Calculated properties

| crystal | system | theory | remark | result |
|---|---|---|---|---|
| CNH* → CN* + H* on the Sc/Si-terminated ScSi(010) surface (lattice constants c < a < b) | - | rev-vdW-DF2 | not checked against measurements; the program warned about an electronic state | surface reaction energy ΔE, each adsorbate in its own cell -0.58 eV |
| MoI4 + SiI3 → MoI3 + SiI4 reaction with all species adsorbed on Si-terminated Mo5Si3(110) | - | rev-vdW-DF2 | this method puts whole depositions too far uphill | surface reaction energy ΔE, each adsorbate in its own cell -2.11 eV |
| elementary step cyclo[CCCHCHCHCH]* → cyclo[CCCCHCHCH]* + H* on the Mo(321) surface | - | r2SCAN+rVV10//rev-vdW-DF2 | not checked against measurements | surface reaction energy ΔE, each adsorbate in its own cell -0.18 eV |
| reaction Al(C2H5)(MeCp)* → Al(MeCp)* + C2H5* on Al/Sc-terminated Al3Sc(111) | - | optB88-vdW//rev-vdW-DF2 | this method puts whole depositions too far uphill | surface reaction energy ΔE, each adsorbate in its own cell -0.03 eV |
| splitting of adsorbed (CH3)3CNH2 into adsorbed (CH3)3CNH and one hydrogen adatom on the nitrogen-terminated (10-11) plane of epsilon-phase TaN | - | optB88-vdW//rev-vdW-DF2 | not checked against measurements | surface reaction energy ΔE, each adsorbate in its own cell -1.12 eV |
| Si(110), with one H on each top Si atom | etch step (*Si)SiCl3 + HCl(g) → *SiH + SiCl4(g) (HCl breaking the last Si-Si back bond; once the site has reacted with 2 HCl), 1.25 nm² cell | RPBE//r2SCAN+rVV10 | not checked against measurements; may include the relief of strain in an etched pit | E_rxn (non-interacting products minus non-interacting reactants) -4.16 eV |
| Al0.25Ga0.75N(0001) with co-adsorbed H on surrounding sites | reaction NH2* + H* → NH3(g) (recombinative desorption) at two neighbouring top atoms (Ga-NH2 and Ga-H), H on three top atoms in four, 1.04 nm² cell | RPBE//r2SCAN+rVV10 | not checked against measurements; one random arrangement of the alloy; the surface rearranged as it relaxed | overall reaction energy, products separated 2.08 eV; E_rxn, adsorbed final state, no desorption 0.83 eV; desorption energy of the gaseous product 1.26 eV |
| Ru(0001) (clean surface) | reaction Ru(tmm)(CO)3 → Ru(tmm)(CO)3* (between the inhibitors; Ru(tmm)(CO)3 = tricarbonyl(trimethylenemethane)ruthenium) at a full inhibitor layer of acetylacetone (enol) (bound by Hacac → C5H7O2* + ½ H2; 2.5 per nm²), less one molecule per cell,, 1.57 nm² cell | rev-vdW-DF2//r2SCAN+rVV10 | not checked against measurements | reaction energy with the products still adsorbed, referenced to the separated reactants -2.18 eV |
| bare (100) face of TiN | reaction Si(nBu)(OH)3 → Si(nBu)(OH)2* + OH* (Si(nBu)(OH)3 = butyltrihydroxysilane), 1.16 nm² cell | rev-vdW-DF2//r2SCAN+rVV10 | not checked against measurements | reaction energy with the products still adsorbed, referenced to the separated reactants -1.29 eV |
| reaction Al(CH3CH(CH2)CH3)2(EtCp)* → Al(CH3CH(CH2)CH3)(EtCp)* + CH3CH(CH2)CH3* on Al/Ni-terminated NiAl(110) | - | optB88-vdW//rev-vdW-DF2 | this method puts whole depositions too far uphill | surface reaction energy ΔE, each adsorbate in its own cell -0.20 eV |
| reaction AlH2(Me-amd)* → AlH(Me-amd)* + H* on Ir(111) | Me-amd: N,N'-dimethylacetamidinate | r2SCAN+rVV10//rev-vdW-DF2 | this method puts whole depositions too far uphill; a bond is so stretched that an adsorbate may be little more than its pieces | surface reaction energy ΔE, each adsorbate in its own cell 0.01 eV |
| the reaction SiI3CH3* → CH3* + SiI3* on Si-terminated TiSi(210) (axes b < c < a) | - | RPBE//rev-vdW-DF2 | not checked against measurements; an adsorbate has partly split | surface reaction energy ΔE, each adsorbate in its own cell 0.25 eV |